{"compound": "Sb2TeS5", "space_group": "Cmcm", "method": "HSE06 hybrid DFT", "calculated electronic band gap [eV]": 0.68}
{"compound": "Ag₂Al₂Te₃Se", "space_group": "C2", "method": "HSE06 hybrid DFT", "calculated electronic band gap [eV]": 2.07}
{"compound": "BiCuPtS2", "space_group": "Cmc21", "method": "HSE06 hybrid DFT", "calculated electronic band gap [eV]": 0.00}
{"compound": "ScHf₂Sb", "space_group": "Cmcm", "method": "r2SCAN+rVV10", "calculated electronic band gap [eV]": 0.00}
{"compound": "Ba₈As₅Cl", "space_group": "I4̄", "method": "HSE06 hybrid DFT", "calculated electronic band gap [eV]": 1.66}
{"compound": "wurtz-stannite copper zinc silicon sulfide", "method": "HSE06 hybrid DFT", "calculated electronic band gap [eV]": 2.72, "lab value": "band gap = 3.04 eV (orthorhombic, wurtzite-derived)"}
{"compound": "MnMo₂S₄", "space_group": "C2/m", "method": "r2SCAN+rVV10", "calculated electronic band gap [eV]": 0.28}
{"compound": "Cu₂Mg₂₈InAlO₃₂", "space_group": "Cmmm", "method": "r2SCANh", "calculated electronic band gap [eV]": 1.82}
{"compound": "chromatite (calcium chromate)", "method": "HSE06 hybrid DFT", "calculated electronic band gap [eV]": 3.84}
{"compound": "calcium metavanadate", "space_group": "C2/m", "method": "HSE06 hybrid DFT", "calculated electronic band gap [eV]": 4.59}
{"compound": "Rb₂₄La₇MoSb₁₆O₄₈", "space_group": "P3̄m1", "method": "HSE06 hybrid DFT", "calculated electronic band gap [eV]": 2.42}
{"compound": "ZrPdSn", "space_group": "F4̄3m", "method": "HSE06 hybrid DFT", "calculated electronic band gap [eV]": 0.67}
{"compound": "Cu₃PSe₂S₂", "space_group": "Pmn2₁", "method": "r2SCAN meta-GGA", "calculated electronic band gap [eV]": 0.81}
{"compound": "La₂Th₂C₃", "space_group": "R3̄m", "method": "r2SCAN meta-GGA", "calculated electronic band gap [eV]": 0.00}
{"compound": "L21 CuAuZn₂", "method": "GGA-PBEsol", "calculated electronic band gap [eV]": 0.00}
{"compound": "Cs₂Zn₃SnP₄", "space_group": "Ibam", "method": "HSE06 hybrid DFT", "calculated electronic band gap [eV]": 0.94}
{"compound": "K₂Ca₆Si₄O₁₅", "space_group": "P2/c", "method": "HSE06 hybrid DFT", "calculated electronic band gap [eV]": 6.66}
{"compound": "ScWOs", "space_group": "Cmcm", "method": "r2SCAN+rVV10", "calculated electronic band gap [eV]": 0.00}
{"compound": "Ca₃Sn₂O₇", "space_group": "Cmc2₁", "method": "HSE06 hybrid DFT", "calculated electronic band gap [eV]": 4.45}
{"compound": "Cd4Se3S", "space_group": "P-43m", "method": "G0W0 with spin-orbit coupling", "calculated electronic band gap [eV]": 1.73}
{"compound": "Cd2Zn2TeSe3", "space_group": "C2", "method": "G0W0 with spin-orbit coupling", "calculated electronic band gap [eV]": 1.84}
{"compound": "Mg₇NiSc₁₆O₃₂", "space_group": "P4̄3m", "method": "r2SCAN0", "calculated electronic band gap [eV]": 6.34}
{"compound": "NdZnPO", "space_group": "R3̄m", "method": "HSE06 hybrid DFT", "remark": "4f levels left out", "calculated electronic band gap [eV]": 2.00}
{"compound": "CaZn7Sn8As16", "space_group": "I-4", "method": "r2SCAN meta-GGA", "calculated electronic band gap [eV]": 0.33}